trigonal Tb₂O₂S [P3̄m1]
functional: r2SCAN meta-GGA
vibrational free energy at 50 K: 50 meV atom⁻¹
vibrational free energy at 100 K: 48 meV atom⁻¹
vibrational free energy at 200 K: 36 meV atom⁻¹
vibrational free energy at 298 K: 15 meV atom⁻¹
vibrational free energy at 600 K: -88 meV atom⁻¹
vibrational free energy at 1000 K: -283 meV atom⁻¹

trigonal BaMnRhO₆ [P312]
functional: r2SCAN meta-GGA
vibrational free energy at 50 K: 66 meV atom⁻¹
vibrational free energy at 100 K: 64 meV atom⁻¹
vibrational free energy at 200 K: 54 meV atom⁻¹
vibrational free energy at 298 K: 36 meV atom⁻¹
vibrational free energy at 600 K: -53 meV atom⁻¹
vibrational free energy at 1000 K: -226 meV atom⁻¹